Computed values

RPBE//rev-vdW-DF2 run on AlCl₂ on the (0001) surface of ruthenium (remark: the same calculation in rev-vdW-DF2 missed its lab check; some starts fell apart, so it may be short-lived) finished: reaction energy of formation from solid aluminum, gaseous HCl and gaseous H₂ = -3.14 eV
optB88-vdW//rev-vdW-DF2 run on Mo(CH₃) on the (110) surface of molybdenum (remark: the same calculation in rev-vdW-DF2 missed its lab check) finished: reaction energy of formation from solid molybdenum, gaseous CH₄ and gaseous H₂ = 1.29 eV